HfTa2TeO10 in I-4m2, (100) surface by r2SCAN => surface energy 1.29 J/m²
lithium aluminum germanide LiAlGe₆ in P1̄, (001)-oriented surface by r²SCAN+rVV10 (remark: may be polar) => surface energy 1.19 J/m²
zinc antimonite (ZnSb₂O₄) in P4₂/mbc, (110)-oriented surface by r2SCAN => surface energy 0.26 J/m²
Na₃C₆S in Immm, (001)-oriented surface, another cut by PBEsol => surface energy 0.29 J/m²